DD-RSH-CAM predicts that the Rh_Zr defect in monoclinic ZrO₂ (remark: this charge state isn't settled) has a shortest Rh–O separation, defect charge -5 of 1.94 Å and an off-center distance of the Rh dopant, charge state -5 of 1.37 Å.

hybrid DFT (HSE06) gives the Rh_Hf defect in monoclinic HfO₂ (remark: this charge state isn't settled) a shortest Rh–O separation, defect charge -5 of 1.94 Å and an off-center distance of the Rh dopant, charge state -5 of 1.32 Å.